Simulation summary

TiGe2O6 (space group C2/c) was studied in HSE06, where its high-frequency dielectric constant ε_∞ equals 3.48, its refr. index equals 1.87, its refractive index anisotropy (Δn) equals 0.089, its sub-bandgap reflectance equals 0.091 and its electronic polarizability equals 12.5 Å³ per formula unit.
Within r²SCAN+U and HSE06, NiV2O6·4H2O (space group C2/c) is found to have a high-frequency dielectric constant ε_∞ of 3.15, an ionic permittivity of 3.90, a refr. index of 1.77, a refractive index anisotropy (Δn) of 0.110, a sub-bandgap reflectance of 0.078 and an electronic polarizability of 20.4 Å³ per formula unit.
Within r2SCAN, La3O3S (space group R-3) is found to have a high-frequency dielectric constant ε_∞ of 7.59, an ionic permittivity of 11.3, a refr. index of 2.76, a refractive index anisotropy (Δn) of 0.190, a sub-bandgap reflectance of 0.218 and an electronic polarizability of 24.2 Å³ per formula unit.
As measured, ZnS (phase not stated) has a refractive index of 2.3 (visible spectrum). As measured, ZnS (wurtzite, P63mc) has a size of the birefringence of 0.004 (single crystal, at 1400 nm). As measured, ZnS (zincblende, F-43m) has an electronic permittivity of 5.14. Within r2SCAN, 8H-zinc(II) sulfide is found to have a high-frequency dielectric constant ε_∞ of 5.42, an ionic permittivity of 3.08, a refr. index of 2.33, a refractive index anisotropy (Δn) of 0.005, a sub-bandgap reflectance of 0.159 and an electronic polarizability of 5.57 Å³ per formula unit.
As measured, KMnO4 (Pnma) has a refractive index of 1.59 (orthorhombic, at 589 nm, 298 K, anisotropic crystal). potassium manganate(VII) (space group Pnma) was studied in HSE06, where its high-frequency dielectric constant ε_∞ equals 2.74, its refr. index equals 1.66, its refractive index anisotropy (Δn) equals 0.031, its sub-bandgap reflectance equals 0.061 and its electronic polarizability equals 8.24 Å³ per formula unit.
Within r2SCAN, ZrSnSi2O7 (space group C2) is found to have a high-frequency dielectric constant ε_∞ of 3.91, a refr. index of 1.98, a refractive index anisotropy (Δn) of 0.139, a sub-bandgap reflectance of 0.108, an electronic polarizability of 16.5 Å³ per formula unit and a frequency of the highest polar LO mode of 1083 cm⁻¹.
Within HSE06, BaYCuS3 (space group Cmcm) is found to have a high-frequency dielectric constant ε_∞ of 5.63, a refr. index of 2.37, a refractive index anisotropy (Δn) of 0.131, a sub-bandgap reflectance of 0.166 and an electronic polarizability of 20.1 Å³ per formula unit.
Within r2SCAN, MgAl2GeN4 (space group I-42m) is found to have a high-frequency dielectric constant ε_∞ of 4.49, an ionic permittivity of 3.78, a refr. index of 2.12, a refractive index anisotropy (Δn) of 0.049, a sub-bandgap reflectance of 0.129 and an electronic polarizability of 11.3 Å³ per formula unit.
pyrochlore Tl2Mn2O7 was studied in HSE06, where its high-frequency dielectric constant ε_∞ equals 7.56, its refr. index equals 2.75, its refractive index anisotropy (Δn) equals 0.000, its sub-bandgap reflectance equals 0.218 and its electronic polarizability equals 20.0 Å³ per formula unit.
SrTa2V2O11 (space group Cm) was studied in r2SCAN (remark: has imaginary modes), where its high-frequency dielectric constant ε_∞ equals 4.17, its refr. index equals 2.04, its refractive index anisotropy (Δn) equals 0.137, its sub-bandgap reflectance equals 0.117, its electronic polarizability equals 29.1 Å³ per formula unit and its frequency of the highest polar LO mode equals 1045 cm⁻¹.
SrRh2O6 (space group P-31m) was studied in PBEsol+U, where its high-frequency dielectric constant ε_∞ equals 20.4, its ionic permittivity equals 6.05, its refr. index equals 4.52, its refractive index anisotropy (Δn) equals 2.185, its sub-bandgap reflectance equals 0.406 and its electronic polarizability equals 25.4 Å³ per formula unit.
tricadmium silicate (space group P4/nmm) was studied in HSE06, where its high-frequency dielectric constant ε_∞ equals 3.75, its refr. index equals 1.94, its refractive index anisotropy (Δn) equals 0.016, its sub-bandgap reflectance equals 0.102 and its electronic polarizability equals 13.3 Å³ per formula unit.